Simulation summary

When the reaction CH3CH2OH* → CH3CH2O* + H* on Ru(0001) precovered with 1.3 hfac per nm² (1.59 nm² cell, hfac: hexafluoroacetylacetonate) is calculated with RPBE//rev-vdW-DF2 (remark: the barrier may be too high, as the path starts above the reactants' lowest state; the clean surface's cell may differ in width), the coverage-induced shift of the transition-state energy from its clean-surface value, both relative to the gas phase is 0.12 eV.
We ran r2SCAN+rVV10//rev-vdW-DF2 on the reaction Rh(EtCp)(chd)* → Rh(cyclo[CH2CHCHCHCHCH])(EtCp)* + H* on Rh(211) precovered with 7.9 NH per nm² (1.78 nm² cell, chd: 1,3-cyclohexadiene) (remark: the same calculation in rev-vdW-DF2 missed its lab check on clean surfaces' barriers; the slab's lower magnetic state isn't used; it binds differently on the clean surface) and found that its coverage-induced shift of the transition-state energy from its clean-surface value, both relative to the gas phase is 4.08 eV.
We ran rev-vdW-DF2 on the reaction MoF5* + Al* → MoF4* + AlF* on Mo(110) precovered with 14.3 Al per nm² (1.12 nm² cell) (remark: this method missed its lab check on clean surfaces' barriers; the clean surface's value is doubtful) and found that its coverage-induced shift of the transition-state energy from its clean-surface value, both relative to the gas phase is 1.07 eV.